DFT results

crystal  symmetry  case  theory  remark  result
CuCl(110) slab  -  reaction Cu* + Cl* + TMEDA(g) → Cu vacancy + CuCl(TMEDA)(g) (TMEDA = tetramethylethylenediamine) at a top Cu atom (originally bonded to 3 Cl), cell area 1.60 nm²  rev-vdW-DF2//r2SCAN+rVV10  not checked against measurements; the whole slab distorted, so it may not be the real surface  overall reaction energy, normalised to the number of atoms removed 0.48 eV
cyclo[CCCHCHCHCH] adsorbed on Si-terminated tetragonal WSi2(112) precovered with 14.5 Si per nm²  -  A = 1.24 nm²  r2SCAN+rVV10//rev-vdW-DF2  the same calculation in rev-vdW-DF2 missed its lab check on clean surfaces; the surface itself rearranges; an adsorbed state may be short-lived; the search may have missed a lower arrangement of the layer  energy of formation from CH4(g) and H2(g) 6.33 eV; coverage-induced change in adsorption energy from the clean surface (positive if weaker) -0.91 eV
Ta4N3  I4/mmm  Sc incorporated on the Ta sublattice (Sc_Ta), defect rock-salt structure with ordered vacancies, lowest of the crystallographically distinct sites  r2SCAN  not checked against measurements; the ideal crystal is unstable in this method  Sc impurity formation energy, referenced to bulk Sc and bulk Ta -2.04 eV
amorphous indium gallium oxide with an atomic In:Ga ratio of 1:5  -  O atom (bonded to 3 Ga at 1.85 to 1.86 Å), melt-quench model no. 7, without defects  r2SCAN  such values missed their lab check; a learned potential made the glass  ¹⁷O quadrupolar coupling constant C_Q 6.86 MHz; quadrupole asymmetry parameter η 0.44
uncovered (111) face of platinum  -  C atom (in C6H18HfN3; bonded to 3 H and N; one of 6 alike) of the adsorbed product of the step Hf(NMe2)4 → Hf(NMe2)3* + NMe2*, adsorbed at a surface density of 0.94 × 10¹⁴ per cm²  RPBE ΔSCF on r2SCAN+rVV10 geometries  not checked against measurements; the program warned about the relaxation's electronic state; the product may have lower forms; the hole is probably overscreened in this small cell; a charge-transfer final state, so the main line may lie higher  core-level C 1s binding-energy shift (relative to C bonded to 3 H and N in gaseous Hf(NMe2)4, a mean over 8 such atoms, after adding the adsorbate-free surface's work function) 0.39 eV
non-crystalline ZrSiO4  -  one triplet O2 molecule, at one cell's bottleneck, in a ring of 2 Zr, 4 Si and 6 O atoms, centred 1.7 Å from the nearest atom of the undisturbed glass, closest contact O to O 2.41 Å  PBE0-D3(BJ) on r2SCAN+rVV10 geometries  not checked against measurements; a learned potential made the glass; the search can miss sites where the gas takes an electron or reacts  activation energy for permeation, from the gas phase to the top of the easiest path through the glass 2.24 eV; migration barrier from the lowest-energy site to the highest saddle point on the most favorable path through the glass 2.40 eV
clean GaAs(110) surface  -  etch step (*AsH)(*F)GaF2 → the surface without it + GaF3(g) (GaF3 leaving; once the site has reacted with 3 HF), in-plane cell area of 1.35 nm²  r2SCAN+rVV10  it's only for a move to another site; the saddle may be that of another motion; so low a frequency is only rough  lower limit for the imaginary reaction-coordinate frequency of the activated complex 67 cm-1
zinc-blende BN  -  C-Mg pair (C_B–Mg_B), charge +1, spin 1/2, about Cs symmetry, nucleus: N with 4 B at 1.55 to 1.57 Å, 2.33 Å from the atom with the most spin  HSE06  -  nitrogen-14 hyperfine interaction tensor eigenvalue closest to zero 0.71 MHz; principal component of A(¹⁴N) with the second-largest magnitude 0.81 MHz; ¹⁴N hyperfine A-tensor eigenvalue with the largest absolute value 14.4 MHz; core-polarization correction to the ¹⁴N Fermi-contact hyperfine coupling -4.40 MHz
GaP (F-43m) with a substitutional tellurium concentration of 1.5×10²¹ cm⁻³ (6.25% of the phosphorus sublattice)  -  periodically doped with neutral impurities, r2SCAN cell parameters from before doping, excluding SOC  HSE06 on r2SCAN geometries  not checked against measurements  VBM shift upon doping, with host-core alignment -0.050 eV; valence-band-edge spectral weight after doping 99 %; percentage contribution of tellurium to the valence band maximum (VBM) 7.3 %; change in CBM energy due to doping, with the host atom cores as reference -0.222 eV; Bloch spectral weight of the CB edge 75 %; Te character of the CBM 4.8 %
amorphous gallium zinc oxide with an atomic Ga:Zn ratio of 1:2  -  84 O atoms, melt-quench model no. 7, without defects  HSE06 on r2SCAN geometries  such values missed their lab check; a learned potential made the glass  absolute oxygen-17 quadrupolar coupling C_Q averaged over all oxygen atoms 4.01 MHz; average magnitude of C_Q(¹⁷O) for the 48 O atoms bonded to 3 metals 4.82 MHz; average magnitude of C_Q(¹⁷O) for the 36 O atoms bonded to 4 metals 2.93 MHz
the reaction AlH2(CH3O)* → AlH(CH3O)* + H* on Al-terminated D023-ZrAl3(110)  -  -  harmonic transition-state theory on r2SCAN+rVV10//rev-vdW-DF2  the same calculation in rev-vdW-DF2 missed its lab check on barriers  log10(k_f/s⁻¹) at 200 °C 10.5; log10(k_f/s⁻¹) at 300 °C 11.0; log10(k_f/s⁻¹) at 400 °C 11.4; log10 of the site-normalized backward rate constant in s⁻¹ at unit coverages, 300 °C 11.8; common logarithm of the reaction probability per molecule striking the surface from the gas at 300 °C 0.0
monoclinic ZrO2  -  C-Ca pair (C_O–Ca_Zr), charge -1, spin 1/2, on the O site with 3 Zr at a mean 2.09 Å, about C1 symmetry, nucleus: O with 3 Zr at 2.06 to 2.10 Å, 2.77 Å from the atom with the most spin  r2SCAN on HSE06 geometries  -  ¹⁷O C_Q -0.68 MHz; site spin magnetisation (Voronoi-cell integration) 0.030 electrons
single Nb atom on freestanding 1T-ZrS2 monolayer with two S vacancies at nearest sites on opposite faces  -  relaxed adsorption geometry  r2SCAN+rVV10  -  Bader effective charge of Nb, positive for electron loss 0.81 e; Hirshfeld magnetic moment of Nb 0.10 Bohr magnetons; N↑ − N↓ 1 Bohr magnetons; minimum Nb–S separation 2.35 angstrom; minimum Nb–Zr separation 2.92 angstrom
wurtzite-type Al0.67Sc0.33N with zinc substituted on 8.33% and silicon on 8.33% of the cation sites  -  zero external stress, random alloy modelled by one Al24Sc16Si4Zn4N48 SQS  HSE06 on r2SCAN+rVV10 geometries  this method missed its lab check  calculated band gap (counting any defect levels) 3.72 eV
CH3F adsorbate on Rh(100)  -  -  r2SCAN+rVV10//rev-vdW-DF2  the same calculation in rev-vdW-DF2 missed its lab check  adsorbate binding energy (negative = attractive) -0.36 eV; formation energy relative to CH4(g), HF(g) and H2(g) 0.84 eV
reaction of WO2ClI with HI to form WO2I2 and HCl in the gas phase  -  -  ωB97M-V//ωB97X-D3(BJ)  this method missed its lab check on activation energies  enthalpy of activation at 298 K (singlet pathway, from separated reactants) 66.4 kJ/mol
Q³ α-cristobalite SiO2(101) surface (4.9 SiOH nm⁻²)  -  band of the bend of OH bonded to Si (mixed with the Si-O stretch of OH bonded to Si; motion of the slab's own bonds; the higher in wavenumber of 2 such; 4 modes per cell) at the reacting site before the step O-SiMe3* + Al2Me6 → O-Al2Me5* + SiMe4 (earlier: SiMe3(NMe2) binds at O-H and loses NMe2 as HNMe2), simulation cell of 1.6 nm²  PBEsol  such values missed their lab check in r2SCAN+rVV10  harmonic vibrational frequency (intensity-weighted average) 992 cm-1
4H-SiC  -  Al-As pair (Al_Si–As_Si), 4H polytype, charge 0, on the Si site with 4 C at 1.89 to 1.90 Å and the Si site with 4 C at 1.88 to 1.89 Å, atom: C with 2 Si at 1.87 Å, 1 As at 1.89 Å and 1 Al at 1.99 Å, 1.9 Å from the defect  PBEsol ΔSCF on r2SCAN geometries  such values missed their lab check  C 1s BE shift referenced to the same crystallographic site in the pristine host 0.10 eV; C 1s binding energy minus its site-averaged value in the defect-free lattice 0.13 eV
cubic diamond (C)  -  B-C pair (B_C–C_i), minimum-energy configuration at every charge state  HSE06  -  (+/0) defect level above the top of the valence band 1.22 eV; pressure coefficient of ε(+1/0) − E_V 3 meV/GPa; pressure coefficient of E_C − ε(+1/0) 3 meV/GPa
bare germanium (001) wafer surface, 2×1 reconstructed  -  neutral Se atom on Ge's site, surface supercell of 1.28 nm²  rev-vdW-DF2//r2SCAN+rVV10  r2SCAN+rVV10 missed its lab check; may include the trapping of the dopant's carrier  energy change on moving the atom from the ninth layer to the top layer -2.50 eV; E_seg(9→2), negative = favourable -1.05 eV; segregation energy from the ninth to the third atomic layer (between the dimer rows), negative if favourable -0.40 eV; energy of the atom in the third layer under a dimer row relative to the ninth layer -0.92 eV; ΔE_seg (L9 → L4, trough site between dimer rows), <0 favourable -0.36 eV; layer-9-to-layer-6 segregation energy, negative values favour segregation -0.17 eV
wurtzite AlN  P63mc  B-Ga pair (B_Al–Ga_Al), charge 0, Cs symmetry, local vibrational mode: the only one, mainly a stretch of N-B, in a phonon gap  r2SCAN  its lab check passed, but had no case like this  harmonic wavenumber 594 cm-1; harmonic vibrational frequency with the defect's ¹¹B replaced by ¹⁰B 600 cm-1
amorphous indium gallium oxide with an atomic In:Ga ratio of 1:2  -  O atom (bonded to 1 In and 2 Ga; 3.93 Å from the defect) at an O vacancy holding one H (charge -1; as H on metal; the missing O was bonded to 2 In and 1 Ga; nearest metals In at 1.9 Å, In at 1.9 Å, Ga at 1.9 Å, In at 3.3 Å and Ga at 3.5 Å)  r2SCAN  not checked against measurements; a learned potential made the glass; metals trap two of the electrons, and in HSE06 such forms are almost never as stable as charge +1; without the cell's charged background, about 0.2 eV higher per unit of positive charge; with the core hole its sign may differ  O 1s binding energy shift without final-state effects, relative to the O average in the defect-free film -0.22 eV; initial-state O 1s core-level binding energy shift relative to the same atom in the defect-free structure -0.17 eV
a-In–Ga–Zn–O with cation ratio In:Ga:Zn = 3:2:1  -  O atom (bonded to 1 In, 1 Ga and 2 Zn; 2.81 Å from the defect) at an O vacancy with one H 2.8 Å away (charge -1; as H on metal; the missing O was bonded to 4 In; the metals nearest to the vacant site are In at 1.7 Å, In at 2.0 Å, In at 2.2 Å, In at 2.4 Å and Ga at 3.4 Å)  r2SCAN  such values missed their lab check; a learned potential made the glass; it may ionize in a larger cell; metals trap two of the electrons, and in HSE06 such forms are almost never as stable as charge +1  ¹⁷O quadrupolar coupling constant C_Q 3.66 MHz; quadrupole asymmetry parameter η 0.73
gas-phase reaction ReCp(C2Me2)(CO)2 → ReCp(C2Me2)(CO) + CO  -  C2Me2: 2-butyne  ωB97M-V//PBE0-D3(BJ)  not checked against measurements  reaction free energy at 700 K and 1 bar 12 kJ/mol